First-principles data

According to rVV10, trigonal InGaSeTe in No. 156 (remark: doubtful: it relaxed to a cell whose proportions differ from the given one's by over 8%) has a directionally averaged hole effective mass (harmonic mean) of 0.142 m₀, an arithmetic mean of the Voigt and Reuss shear moduli of 14.11 GPa, a modulus of elasticity (Hill average) of 36.16 GPa, a C11 of 58.74 GPa and a C12 of 16.61 GPa.

According to PBEsol, a tetragonal NbAu₄(110) slab in No. 87 (9.0 Å film) has an electronic density of states near the Fermi level (within about 0.2 eV) of 0.588 states/eV per atom.

At the PBEsol level, Mn(Sc) in hexagonal ScCu₃Ga₂ in No. 194 (1 in 6) shows an energy of substitution of 2.13 eV.

According to LDA, tetragonal Mg₄Ag₃In in No. 123 has an electronic density of states near the Fermi level (within about 0.4 eV) of 0.287 states/eV per atom.

According to r²SCAN, neutral V(Ga) (next to 3 As and 1 P) in trigonal Ga₃AlPAs₃ in No. 156 (32-atom cell) (remark: doubtful: the moment doesn't fit the electron count, so bands are partly filled on this k-mesh) has a M_tot per cell of 1.104 μ_B and a maximum spin magnetic moment on a single atom of 0.350 μ_B.

At the r²SCAN+SOC level, Sc5GeSe5 in C2/m shows an electronic density of states near the Fermi level (within about 0.4 eV) of 0.243 states/eV per atom.

In experiments on CdO (Fm-3m), the mean surface energy is 0.5 J/m² (rough surface enthalpy from heat of dissolution of powder, heat of solution calorimetry). At the PBEsol level, the (11-20) surface of CdO in P63/mmc (9.6 Å film) shows a surface formation energy of 0.86 J m-2.

At the r²SCAN+rVV10 level, orthorhombic Mo₄AlSi₃Ge₄ in No. 44 shows a volume of 14.3 A^3/atom.

At the PBEsol+DMFT level, SrRuO3 in I4/mcm shows a largest lasting magnetic moment of any d shell in the paramagnetic regime of 1.179 μ_B and a maximum short-time (τ = 0) d-shell moment of 1.836 μ_B.

At the BEEF-vdW level, As(N) (site 1 of 3) in orthorhombic Hf₂Zr₄CN₅ in No. 47 (1 in 20) (remark: doubtful: it includes the strain energy of another functional's geometry) shows an energy of substitution of 4.54 eV.

At the r²SCAN+D4 level, neutral Asᵢ in orthorhombic InAl₃P₃As in No. 25 (32-atom cell) shows a theoretical largest eigenvalue gap in the neighborhood of the Fermi level of 0.529 eV and a theoretical HOMO-LUMO gap of 0.000 eV.

According to PBEsol, the (101) surface of Sc2PdCu2 in I4/mmm (9.6 Å film) has a work function of 3.36 eV.

At the PBEsol level, neutral Zr(Pt) in tetragonal Zr₂PtPdCu₂In₂ in No. 115 (32-atom cell) shows an electronic density of states near the Fermi level (within about 0.4 eV) of 0.542 states/eV per atom.

According to vdW-DF2, Rh(Co) in monoclinic MnCoSn₄ in No. 12 (1 in 4) (remark: doubtful) has an electronic density of states near the Fermi level (within about 0.4 eV) of 0.540 states/eV per atom, a near-E_F spin polarization of -1.38 %, a M_tot per cell of 0.117 μ_B and a maximum spin magnetic moment on a single atom of 3.712 μ_B.

According to SCAN+rVV10, neutral V(Au) in monoclinic AuIn in No. 11 (24-atom cell, Au-rich) (remark: doubtful: it includes the strain energy of another functional's geometry) has an energy of formation of 1.24 eV.

According to HSE06, Sr2RhPtN in P4/mmm has a C33 of 356.3 GPa, a C44 of 22.14 GPa and a VRH Poisson's ratio of 0.280.

According to r²SCAN, the (110) surface of Zr2TaRh in P4/mmm (7.0 Å film) has an average distance from each atom to its closest neighbor of 2.777 Å, a film thickness t from the outermost nuclear positions of 4.763 Å and a closest atom–atom distance of 2.648 Å.

At the HSE06 level, a rhombohedral ScZr₃Ru₄(101̄0) slab in No. 166 (6.6 Å film) shows a theoretical E_g of 0.00 eV.

At the HSE06 level, a tetragonal CaZrP(100) slab in No. 129 (18.5 Å film) shows an electronic density of states near the Fermi level (within about 0.2 eV) of 0.367 states/eV per atom.

At the MS-B86bl level, In2Al2Ga2Te5Se in Cm shows a CBM effective mass of 0.21 m₀.

According to LDA, a (100) thin film of Mg₂Ru₂Sn (about 10 Å thick (on the ordered crystal's own axes)) has a theoretical E_g of 0.00 eV.

At the r²SCAN level, a hexagonal NbV₂(101̄0) slab in No. 194 (8.7 Å film) shows an average distance from each atom to its closest neighbor of 2.582 Å, a film thickness t from the outermost nuclear positions of 7.326 Å and a closest atom–atom distance of 2.319 Å.

According to HSE06+D3(BJ), Bi substituting for Mo (site 1 of 2) in WMoS4 in Cm (1 in 6) (remark: doubtful: the moment doesn't fit the electron count, so bands are partly filled on this k-mesh) has a theoretical HOMO-LUMO gap of 0.000 eV, a M_tot per cell of 0.555 μ_B and a maximum spin magnetic moment on a single atom of 0.241 μ_B.

According to BLYP, neutral V(Ba) in rhombohedral BaMgS₂O₈ in No. 148 (48-atom cell) has a M_tot per cell of 2 μ_B and a maximum spin magnetic moment on a single atom of 0.092 μ_B.